| Crystal | Space group | Method | Valence-band separation Ev1 − Ev2 [eV] |
|---|---|---|---|
| TiMnPtAl | F-43m | r2SCAN meta-GGA | 0.00 |